Calculated properties

Compound; Case; Theory; Remark; tin-119 hyperfine tensor eigenvalue with the smallest absolute value [MHz]; ¹¹⁹Sn HFC tensor principal value (second largest in magnitude) [MHz]; Largest-magnitude ¹¹⁹Sn A-tensor principal component [MHz]
rutile tin dioxide; tantalum substitutional on tin complexed with a gallium substitutional on tin, charge +1, spin 1/2, about Cs symmetry, nucleus: Sn with 6 O at 2.03 to 2.21 Å, 2.21 Å from the atom with the most spin; HSE06 hybrid DFT; the isotropic part lacks core polarization; 90.6; 95.8; 111